Computed values

SiMe2(NMe2)2 adsorbed on amorphous Si3N4 with 4.3 NH2 and 4.3 NH per nm², non-dissociative adsorption, θ = 0.86 nm⁻² | HSE06-D3//r2SCAN+rVV10 (remark: not checked against measurements; one small patch, and a learned potential made the glass; the surface is metastable, as it has a lower form) | energy of adsorption, negative when adsorption is favorable: -0.81 eV
AlMe3 adsorbed on amorphous HfO2 with 6.7 F per nm², coverage 0.84 per nm², intact | RPBE-D3//r2SCAN+rVV10 (remark: not checked against measurements; one small patch, and a learned potential made the glass; counts from the monomer, though the vapour can be largely dimers; the surface is metastable, as it has a lower form) | energy of adsorption, negative when adsorption is favorable: -1.36 eV
EtSH adsorbed on bare wurtzite ZnO(10-10), non-dissociative adsorption, θ = 0.75 nm⁻² | rev-vdW-DF2//r2SCAN+rVV10 (remark: not checked against measurements; at best metastable, as a reacted form is lower in r2SCAN+rVV10) | energy of adsorption, negative when adsorption is favorable: -1.09 eV
Co(0001) with adsorbed CF4 and no other surface species or termination layer, non-dissociative adsorption, θ = 1.19 nm⁻² | vdW-DF2 (remark: the same calculation in r2SCAN+rVV10 missed its lab check) | energy of adsorption, negative when adsorption is favorable: -0.16 eV
BuSH adsorbed on amorphous SiO2 with 4.1 OH per nm², non-dissociative adsorption, θ = 0.69 nm⁻² | rev-vdW-DF2//r2SCAN+rVV10 (remark: the same calculation in r2SCAN+rVV10 missed its lab check; one small patch, and a learned potential made the glass; the surface is metastable, as it has a lower form) | energy of adsorption, negative when adsorption is favorable: -0.90 eV
SiI4 adsorbed on Si-terminated NiSi2(111) | optB88-vdW//rev-vdW-DF2 (remark: the same calculation in rev-vdW-DF2 missed its lab check; an adsorbate has partly split) | Ead (negative = bound): -1.09 eV | energy of formation from HI(g), SiH4(g) and H2(g): -3.83 eV
CuI adsorbed on Cu(111) | rev-vdW-DF2 (remark: this method missed its lab check) | Ead (negative = bound): -2.61 eV | E_form (ref. Cu(s), HI(g), H2(g)): -0.95 eV
CH3CH2NHCH3 adsorbed on the Ni/Si termination of NiSi(111) | r2SCAN+rVV10//rev-vdW-DF2 (remark: the same calculation in rev-vdW-DF2 missed its lab check) | Ead (negative = bound): -1.80 eV | energy of formation from CH4(g), NH3(g) and H2(g): 0.94 eV
Al(CH3)I2 adsorbed on Mo(110) | RPBE//rev-vdW-DF2 (remark: the same calculation in rev-vdW-DF2 missed its lab check; a bond is so stretched that an adsorbate may be little more than its pieces; a pose with a barely broken bond is lower; some starts fell apart, so it may be short-lived) | Ead (negative = bound): -2.72 eV | formation energy ΔEf with respect to solid aluminum and gaseous CH4, HI and H2: -3.96 eV
Y(MeCp)3 adsorbed on hydroxylated α-Al2O3(0001), with 15.3 bridging OH per nm², non-dissociative adsorption, θ = 0.73 nm⁻² | RPBE-D3//r2SCAN+rVV10 (remark: not checked against measurements) | energy of adsorption, negative when adsorption is favorable: -0.99 eV
Hf(NEtMe)4 adsorbed on 4H-SiC(0001), with one OH on each top Si atom, non-dissociative adsorption, θ = 0.56 nm⁻² | HSE06-D3//r2SCAN+rVV10 (remark: not checked against measurements; an idealized termination) | energy of adsorption, negative when adsorption is favorable: -0.78 eV
RhH(PF3)4 on MnP-type RhSi(011), Si-terminated, in the b < a < c axis setting | optB88-vdW//rev-vdW-DF2 (remark: the same calculation in rev-vdW-DF2 missed its lab check) | Ead (negative = bound): -0.86 eV | formation energy ΔEf with respect to solid rhodium and gaseous HF, PH3 and H2: -8.86 eV
WF5 adsorbed on W(110) | rev-vdW-DF2 (remark: this method missed its lab check) | Ead (negative = bound): -3.90 eV | E_form (ref. W(s), HF(g), H2(g)): -4.70 eV
cyclo-[C(C(CH2)(CH3))CHCHC(CH3)CHCH] on Ru(0001) | RPBE//rev-vdW-DF2 (remark: the same calculation in rev-vdW-DF2 missed its lab check) | Ead (negative = bound): -1.13 eV | ΔE_form (ref. CH4(g) and H2(g)): 10.12 eV
HMe-amd adsorbed on Si-terminated CoSi2(111), HMe-amd: N,N'-dimethylacetamidine | r2SCAN+rVV10//rev-vdW-DF2 (remark: the same calculation in rev-vdW-DF2 missed its lab check) | Ead (negative = bound): -1.74 eV | energy of formation from CH4(g), NH3(g) and H2(g): 3.41 eV
HfCl4/Si(100)-(2×1) with OH and H on opposite ends of each dimer and every OH on the same side of the row, non-dissociative adsorption, θ = 0.85 nm⁻² | RPA+rSE@PBEsol//r2SCAN+rVV10 (remark: not checked against measurements) | energy of adsorption, negative when adsorption is favorable: -1.39 eV
SiI3N(CH3)2 on the Si-terminated (110) surface of Mo3Si | rev-vdW-DF2 (remark: this method missed its lab check; an adsorbate has partly split) | Ead (negative = bound): -1.56 eV | formation energy, gas references CH4, NH3, SiH4, HI and H2: -2.22 eV
N2H4 adsorbed on hydroxylated anatase TiO2(001), with 4.7 terminal OH per nm², coverage 0.78 per nm², intact | RPBE-D3//r2SCAN+rVV10 (remark: not checked against measurements; the real surface's reconstruction is left out) | energy of adsorption, negative when adsorption is favorable: -0.90 eV
HF/GaP(110) adsorption system with a bare substrate, non-dissociative adsorption, θ = 0.80 nm⁻² | ωB97M-V//r2SCAN+rVV10 (remark: the same calculation in r2SCAN+rVV10 missed its lab check) | energy of adsorption, negative when adsorption is favorable: -0.59 eV
CO on C-type (bixbyite) In2O3(111) after fluorination to 3.4 bridging F per square nanometre, non-dissociative adsorption, θ = 0.56 nm⁻² | RPBE-D3//r2SCAN+rVV10 (remark: not checked against measurements; a bond of the surface opens) | energy of adsorption, negative when adsorption is favorable: 0.14 eV
Ta(NMe2)5 adsorbed on amorphous InGaZnO4 with 6.9 OH per nm², non-dissociative adsorption, θ = 0.86 nm⁻² | r2SCAN+rVV10 (remark: not checked against measurements; one small patch, and a learned potential made the glass; the surface is metastable, as it has a lower form; at best metastable, as a reacted form is lower in r2SCAN+rVV10) | energy of adsorption, negative when adsorption is favorable: -1.90 eV
SiCl3N(C(CH3)(NCH3))(CH3) adsorbed on Si-terminated IrSi(011) (axes b < a < c) | rev-vdW-DF2 (remark: this method missed its lab check; a lower, chelated state may have been missed) | Ead (negative = bound): -1.38 eV | formation energy, gas references CH4, NH3, SiH4, HCl and H2: 0.08 eV
SiH3 adsorbed on TiN(111), with a full layer of NH in the places of the next N, coverage 1.08 per nm², intact | vdW-DF2 (remark: not checked against measurements; an idealized termination) | energy of adsorption, negative when adsorption is favorable: -1.44 eV
MeCpH adsorbed on Ir(211), MeCpH: 1-methylcyclopentadiene | r2SCAN+rVV10//rev-vdW-DF2 (remark: the same calculation in rev-vdW-DF2 missed its lab check) | Ead (negative = bound): -3.85 eV | ΔE_form (ref. CH4(g) and H2(g)): 3.46 eV
Al(dmap)Cl2 adsorbed on Al-terminated θ-CuAl2(001), dmap: 1-dimethylamino-2-propoxide | optB88-vdW//rev-vdW-DF2 (remark: the same calculation in rev-vdW-DF2 missed its lab check) | Ead (negative = bound): -1.97 eV | formation energy (against Al(s), CH4(g), H2O(g), NH3(g), HCl(g) and H2(g)): -1.84 eV
adsorbed PH3 on an unsupported WSe2 monolayer, non-dissociative adsorption, θ = 0.66 nm⁻² | r2SCAN+rVV10 (remark: not checked against measurements) | energy of adsorption, negative when adsorption is favorable: -0.18 eV
NH3 adsorbed on bare zinc-blende ZnS(110), non-dissociative adsorption, θ = 0.82 nm⁻² | rev-vdW-DF2//r2SCAN+rVV10 (remark: the same calculation in r2SCAN+rVV10 missed its lab check) | energy of adsorption, negative when adsorption is favorable: -1.17 eV
HCN adsorbed on the Al/Ni termination of NiAl(110) | RPBE//rev-vdW-DF2 (remark: the same calculation in rev-vdW-DF2 missed its lab check) | Ead (negative = bound): -0.42 eV | energy of formation from CH4(g), NH3(g) and H2(g): 2.78 eV
WF6 precursor or reactant on an unpassivated cubic TaN (100) surface, distorted, non-dissociative adsorption, θ = 0.65 nm⁻² | r2SCAN+rVV10 (remark: this method missed its lab check; a lower magnetic state wasn't used; the thin slab distorts; the surface is metastable, as it has a lower form; a bond of the surface opens) | energy of adsorption, negative when adsorption is favorable: -4.54 eV
WOCl3 adsorbed on Si-terminated tetragonal WSi2(112) | r2SCAN+rVV10//rev-vdW-DF2 (remark: the same calculation in rev-vdW-DF2 missed its lab check; the surface itself rearranges; some starts fell apart, so it may be short-lived) | Ead (negative = bound): -3.30 eV | formation energy ΔEf with respect to solid tungsten and gaseous HCl, H2O and H2: -3.50 eV
HNMe2 adsorbed on bare β-Mo2N(001), non-dissociative adsorption, θ = 0.69 nm⁻² | rev-vdW-DF2 (remark: the same calculation in r2SCAN+rVV10 missed its lab check; the surface is metastable, as it has a lower form) | energy of adsorption, negative when adsorption is favorable: -1.45 eV
atomic H adsorbed on Ge(100)-(2×1), with one Cl on each dimer atom, coverage 0.78 per nm² | RPBE-D3//r2SCAN+rVV10 (remark: not checked against measurements; distant slab atoms move, so it may depend on the cell's size; a bond of the surface opens) | energy of adsorption, negative when adsorption is favorable: -1.42 eV | adsorption energy referenced to half a gas-phase H2 molecule: 0.87 eV